First-principles data

[r2SCAN+rVV10, for the best-conducting or the mean polarisation] lithium mercury selenide Li3HgSe in P4/nmm: energy of the lowest plasmon for the best-conducting or the mean polarisation = 13.22 eV
[r2SCAN, for the best-conducting or the mean polarisation] Ca2Pb intermetallic in P63/mmc, wavelength: 300, thickness: 10 (remark: above a zero of ε1 at 0.35 eV that is too damped to count): energy of the lowest plasmon for the best-conducting or the mean polarisation = 11.52 eV
[r2SCAN+rVV10, for the best-conducting or the mean polarisation] ordered Ta0.5Nb0.5O2 in Cmmm: energy of the lowest plasmon for the best-conducting or the mean polarisation = 3.14 eV
[r2SCAN, for the best-conducting or the mean polarisation] SrHgTl2 intermetallic in P4/mmm: energy of the lowest plasmon for the best-conducting or the mean polarisation = 9.75 eV
[r2SCAN+rVV10, for the best-conducting or the mean polarisation] sodium barium oxide NaBa2O in Cmme, wavelength: 633, thickness: 10: energy of the lowest plasmon for the best-conducting or the mean polarisation = 3.09 eV
[r2SCAN+rVV10, for the best-conducting or the mean polarisation] BaMgBiAs in I4/mmm: energy of the lowest plasmon for the best-conducting or the mean polarisation = 1.90 eV
[PBEsol, for the best-conducting or the mean polarisation] calcium cadmium silicide Ca2Cd5Si in P4/mmm, wavelength: 532, thickness: 10: energy of the lowest plasmon for the best-conducting or the mean polarisation = 10.69 eV
[r2SCAN, for the best-conducting or the mean polarisation] calcium platinum silicide CaPt2Si in P6222: energy of the lowest plasmon for the best-conducting or the mean polarisation = 13.10 eV